## amorphous InGaZnO4 quenched at 270 K/ps, Zn atom (bonded to 5 O; 3.86 Å from the defect) at an O vacancy holding two H (charge +2; as one H on metal and a hydroxyl; the missing O was bonded to 2 In and 2 Ga; nearest metals Ga at 1.8 Å, In at 2.0 Å, Ga at 2.4 Å, In at 2.6 Å and In at 3.7 Å)
HSE06 on r2SCAN geometries results
remark: such values missed their lab check; a learned potential made the glass; the sign means little, as η is near 1
C_Q(⁶⁷Zn): -13.2 MHz